DFT results

| Crystal | Symmetry | Case | Functional | Remark | Result |
|---|---|---|---|---|---|
| V | Im-3m, no. 229 | (112) coherent twin boundary, after in-plane rigid-body translation from the ideal structure, 3% compressive strain normal to the plane, including work against the constant stress | r²SCAN | rough | expansion normal to the fault plane 0.01 Å |
| SiCl4 on bare NiSi(010), Miller indices referred to the Pnma cell with b as the short axis | - | coverage 0.89 per nm², reacted: split into SiCl3 (on Ni and Si) and Cl (on Si), 1 Si-Cl bond opened | r²SCAN+rVV10 | not checked against measurements; the thin slab distorts; the surface is metastable, as it has a lower form; other products may be lower | adsorption energy of the reacted state relative to the gas-phase molecule (negative if exothermic) -2.17 eV |
| ZnO (P63mc) at a doping level of 1.2×10²¹ cm⁻³ (2.78% substitution of O by F) | - | neutral dopants on a regular lattice, r2SCAN cell of the dopant-free crystal, SOC off | TASK on r²SCAN geometries | not checked against measurements | electron–dopant coupling strength (RMS matrix element × cell volume, Δk = 0.60 Å⁻¹, 1.05 eV from the CB edge) 35 eV Å³ |
| bare Ru(0001) | - | reaction [C4H9N]H* + Hf(NMe2)4 → [C4H9N]Hf(NMe2)3* + HNMe2 (Hf(NMe2)4 = tetrakis(dimethylamido)hafnium) at a full inhibitor layer of butylamine (bound by BuNH2 → C4H10N* + ½ H2; 2.5 per nm²), 1.57 nm² cell, gas at 10 Pa | transition-state theory on optB88-vdW//r²SCAN+rVV10 | not checked against measurements; an unconfirmed saddle; the separated products may be too high; with estimated vibrations | log10 of the net rate per site in s⁻¹ at 150 °C, for this reaction in the absence of competing ones -4.2; log10 of the net rate per site in s⁻¹ at 250 °C, for this reaction in the absence of competing ones -4.7; log10 of the net rate per site in s⁻¹ at 350 °C, for this reaction in the absence of competing ones -5.0 |
| the aqueous oxidation of the Si-H bond of Si(OSiH3)3-H (a cluster model of silicon's native oxide) by H2O2 with HF | - | 3 further explicit waters, etchant at 1 mol/L, its parts already together, multistep oxidation | ωB97M-V/C-PCM//B3LYP-D4 | this method missed its lab check; the change with temperature is unreliable | log10 of the pseudo-first-order Eyring rate constant per bond in s⁻¹ at 80 °C and 1 mol/L preassociated etchant -8.8 |
| a 5-layer stack of MoS2 in AbA CaC AbA CaC AcA stacking | - | sites lettered from the bottom, anions in capitals | r²SCAN+rVV10 | - | lattice const. (fixed to the 1L value) 3.171 Å |
| 4H-SiC | - | N_i-Si_C complex, polytype 4H, defect charge +1, C position with 4-fold Si coordination at 1.88-1.90 Å | r²SCAN | such values missed their lab check; the frozen core may make Si's shifts 10 to 20% too large | initial-state Si 2p core-level shift ΔEB with respect to the perfect crystal for the atom at 3.4 Å from the defect centre 0.71 eV; initial-state Si 2p core-level shift ΔEB with respect to the perfect crystal for the atom at 3.6 Å from the defect centre 0.34 eV; initial-state Si 2p core-level shift ΔEB with respect to the perfect crystal for the atom at 3.7 Å from the defect centre 0.46 eV; initial-state Si 2p core-level shift ΔEB with respect to the perfect crystal for the atom at 4.3 Å from the defect centre 1.09 eV |
| gaseous WCl5(SH) | - | name: pentachloro(sulfanyl)tungsten | ωB97X-D3(BJ) | - | Hirshfeld atomic charge of W 0.53 e; lowest net atomic charge on Cl from Hirshfeld population analysis -0.13 e; most positive Hirshfeld charge on a single Cl atom -0.08 e; Hirshfeld charge of the sulfanyl group -0.02 e |
| polar orthorhombic ZrO2 (space group 29) with cation-site Cr at 6.25% and compensating O vacancies on 1.56% of the O sublattice | - | fully relaxed, single Zr30Cr2O63 SQS | r²SCAN+rVV10 | - | mass per unit volume 5.933 g/cm^3; effective polar vibrational mode frequency 308 cm^-1 |
| Mo5Si3 (110) surface | I4/mcm, no. 140 | outer planes as cut: Si/Mo2/Si2/Mo2 at depths of 0.0/0.1/1.1/2.1 Å, axes: 9.7 × 9.7 × 4.9 Å | rev-vdW-DF2 | not checked against measurements | surface energy σ (at mid-range chemical potentials) 2.83 J m-2; surface energy σ (Si-poor limit) 2.86 J m-2; surface energy σ (Si-rich limit) 2.79 J m-2 |
| polar orthorhombic Hf0.5Zr0.5O2 with Ti substituting for 6.25% of the cations | - | εxx = εyy = -1% referred to the polar phase's (111) plane, this phase's own lowest-energy orientation, one SQS realization, Hf15Zr15Ti2O64 | HSE06 on r²SCAN+rVV10 geometries | not checked against measurements | energy relative to the polar orthorhombic Pca2_1 film 0.0 meV per formula unit |
| wurtzite AlN doped with 16.7% B on the cation sites | - | (0001) film, -2% biaxial strain, one Al40B8N48 SQS | r²SCAN+rVV10 | not checked against measurements; linear only in small strains | √(C33^D/ρ) 9.97 km s⁻¹ |
| H2Se adsorbed on clean Ge(100)-(2×2), primitive cell, buckled dimers | - | adsorbed without dissociation, 0.78/nm² | r²SCAN+rVV10 | this method missed its lab check; at best metastable, as a reacted form is lower in r2SCAN+rVV10 | adsorption energy (negative if bound) -0.87 eV |
| the third intermediate in the aqueous cleavage of the Si-N bond of Si(NH2)2F-NHSiH3 (a cluster model of silicon nitride) by water | - | 1 further explicit water, in pure water, associative path; at this point: adduct | B3LYP-D4/C-PCM | - | r(Si–N_leaving) 2.030 Å; silicon–oxygen distance in the new bond 1.589 Å; bond angle between the newly attached and departing groups 92 degrees |
| amorphous In-Ga-Zn-O (In:Ga:Zn = 5:1:6) | - | metal with the most spin at an O vacancy (charge +1) | LAK on r²SCAN geometries | not checked against measurements; a learned potential made the glass; the isotropic part lacks core polarization; such forms are almost never the stable ones; most sites may ionize in a larger cell | isotropic ⁶⁹Ga hyperfine coupling (highest of 5 sites where that is Ga) 2428 MHz; scatter (1σ) of the isotropic ⁶⁹Ga hyperfine coupling (over 5 sites where that is Ga) 735 MHz |
| fourth intermediate in the aqueous cleavage of the Si-N bond of Si(NH2)3-NH2 (a cluster model of silicon nitride) by water (helped by acetic acid) | - | 3 further explicit waters, etchant at 1 mol/L, associative path; at this point: adduct | ωB97M-V/SMD//B3LYP-D4 | - | bond order (Wiberg) of the Si–N linkage to the departing fragment 0.83; intrinsic atomic orbital partial charge on the central silicon atom 1.74 e; IAO charge on the leaving N -1.04 e; Wiberg bond order of the new Si–O bond 0.70 |
| m-ZrO2 | - | Cr_i | r²SCAN with HSE06 band edges | a lower state may be missing; less sure for a partly filled d or f shell; an unsure finite-size correction; the host's gap may be too narrow | transition level (+4/+3) above Ev 1.12 eV; transition level (+4/+3) below Ec 4.09 eV; triple donor level (+3/+2) above Ev 2.38 eV; triple donor level (+3/+2) below Ec 2.83 eV |
| bare, unpassivated (0001) surface of the α polymorph of Al2O3 | - | C atom (bonded to H and 2 C, and to Al of the surface) of intact adsorbed benzene, surface concentration Γ = 0.73 nm⁻² | r²SCAN ΔSCF on r²SCAN+rVV10 geometries | - | C 1s binding energy (referenced to the vacuum level of the adsorbate-free surface, calibrated to one measured line) 290.57 eV |
| O at the coincidence interface of Ru(0001) with β-Si3N4(0001) | - | A = 1.58 nm² per solute, coincidence lattice of 25:3 surface meshes, azimuthal rotation 30°, Si3N4 strained by 2.6% and 2.6% | r²SCAN | not checked against measurements; an idealized interface, with no sites tried inside the Si3N4; includes a transfer of charge that parted faces wouldn't have | ΔEFS of an interstitial solute, bulk Ru site to Si3N4 fracture surface (negative if bound) -2.00 eV |
| Cu2O(100) with a bridging OH density of 5.6 nm⁻², as a model of the native oxide on Cu | - | reaction O-H* + MoCl5 → O-MoCl4* + HCl at a full inhibitor layer of acetic acid (bound by AcOH + OH* → C2H3O2* + H2O; 5.6 per nm²), less one molecule per cell,, 1.43 nm² supercell | r²SCAN+rVV10 | an unconfirmed saddle | H–Cl distance between the reacting atoms in the transition state 1.39 Å; Mo–O distance between the reacting atoms in the transition state 1.97 Å; O–H distance between the reacting atoms in the transition state 1.55 Å; Mo–Cl distance between the reacting atoms in the transition state 2.57 Å |
| Si dangling bond bonded to two C atoms and one N atom near the interface between nitrided SiO2 and 4H-SiC(11-20) | - | 0.6 Å into the 4H-SiC from interface 2, total charge -1, reaction: Si-H → bare Si + H in a nearby bond | HISS + transition-state theory with a kT/h prefactor | one path at one site in one model; the bonds that change differ from those named; the same calculation in HSE06 missed its lab check | log10(k_rev/s⁻¹) with zero-point energy correction at 125 °C 10.0; log10(k_rev/s⁻¹) with zero-point energy correction at 400 °C 11.4 |
| splitting of chemisorbed SiHI3 into adsorbed SiI3 and a hydrogen adatom on Si-terminated Mo3Si(110) | - | - | harmonic transition-state theory on rev-vdW-DF2 | this method missed its lab check on barriers; it probably has a faster way to split; only an estimate, as no saddle converged | log10 of the forward rate constant in s⁻¹ at 200 °C 4.3; log10 of the forward rate constant in s⁻¹ at 300 °C 5.8; log10 of the forward rate constant in s⁻¹ at 400 °C 6.9; log10 of the site-normalized backward rate constant in s⁻¹ at unit coverages, 300 °C 4.7; log10 of the reaction probability per gas-surface collision at 300 °C 0.0 |
| pristine W(110) | - | MoCl5 adsorbed, 1.13 nm² surface unit cell, gas-phase pressure of 10 Pa | transition-state theory on optB88-vdW//r²SCAN+rVV10 | not checked against measurements; a lower, reacted state exists | log10(θ) at adsorption-desorption equilibrium for the intact molecule, 250 °C, reactions ignored 0.0 |
| near-interface N dangling bond back-bonded to three Ga for SiO2 on polar GaN faces | - | 1.0 Å into the GaN from interface 2, the N face, (000-1), of GaN against SiO2, total charge 0, reaction: N• + H2 → N-H + H | r²SCAN+rVV10 | one path at one site in one model; the products have a lower arrangement; not checked against measurements | backward barrier 0.92 eV |